DFT-PBE predicts that orthorhombic B7Cr3Ho3P (space group Pmm2, orthorhombic) has a cell length a of 3.105 Å, a b of 3.226 Å and a length of lattice vector c of 16.51 Å. DFT-PBE gives LiFeSn4 (space group I4/mcm) a cell length a of 6.583 Å and a length of lattice vector c of 11.52 Å.